Task: estimate the PBE+D3 result for monoclinic ordered SnGe₀.₅Si₁.₅N₄ in Pm (under uniaxial strain of -1.2% in the [001] direction).
Answer: electron effective mass 0.33 m_e